Computed values

Formula, Space group, Functional, Remark, top zone-centre optical mode [cm^-1]
LiMgPdSn, "F-43m, No. 216", PET-OMAD-S (machine-learned potential), without LO-TO splitting, 344
CaCd2Sb2, "P-3m1, No. 164", PET-OMAD-S (machine-learned potential), without LO-TO splitting, 166